Computed values

According to HSE06, the point defect Si_Ga in GaSb (charge +1) has a separation between the silicon atom and each of its 4 nearest antimony atoms of 2.61 Å and a Si–Sb bond-stretching force constant (4 nearest Sb neighbours) of 5.7 eV/Å².